First-principles data

monoclinic Hf2CoNi in P21/m / DFT (PBEsol) / density of states within about 0.4 eV of the Fermi energy: 0.732 states/eV per atom
tetragonal BaAg2Ge2 in I4/mmm / DFT (PBEsol) / density of states within about 0.4 eV of the Fermi energy: 0.366 states/eV per atom
orthorhombic CoRhIn4 in Pmmm, (2,2) superlattice / vdW-DF-cx / density of states within about 0.4 eV of the Fermi energy: 0.598 states/eV per atom
hexagonal AuB2 in P6/mmm / AM05 / density of states within about 0.4 eV of the Fermi energy: 0.341 states/eV per atom
LaYScGaC in Pmmm, 1 + 1 superlattice / OFR2 / density of states within about 0.4 eV of the Fermi energy: 0.529 states/eV per atom
Ti2Fe2Ni2GaAl in P-4m2 / r2SCAN meta-GGA / density of states within about 0.4 eV of the Fermi energy: 0.437 states/eV per atom / spin polarisation in the vicinity of the Fermi level: 53.65 % / maximum spin magnetic moment on a single atom: 1.125 Bohr magnetons
YNi4In in F-43m / r2SCAN meta-GGA / density of states within about 0.4 eV of the Fermi energy: 0.737 states/eV per atom
NbVC2 in Pmmn, 4 + 4 superlattice / HISS / density of states within about 0.4 eV of the Fermi energy: 0.358 states/eV per atom
orthorhombic Hf2Al3 in Fdd2 / DFT (PBEsol) / density of states within about 0.4 eV of the Fermi energy: 0.519 states/eV per atom
tetragonal Hf2Ge in I4/mcm / DFT (PBEsol) (remark: doubtful) / density of states within about 0.4 eV of the Fermi energy: 0.443 states/eV per atom
monoclinic NbMoAs4 in P2/m, (1,1) superlattice / rev-vdW-DF2 / density of states within about 0.4 eV of the Fermi energy: 0.371 states/eV per atom
orthorhombic Mo4Co2CuNi in Pmm2, (1,1) superlattice / TM / density of states within about 0.4 eV of the Fermi energy: 0.834 states/eV per atom